Calculated properties

Cu (copper) (Fm-3m, cubic), substitutional Ru-Cl pair (both on Cu sites), 108-site supercell, pair separation 3.86 Å, lattice-site separation 3.57 Å, 4 common host neighbors by DFT (r2SCAN) → shortest Cl-Cu distance 2.46 Å, displacement of Cl off the lattice site 0.25 Å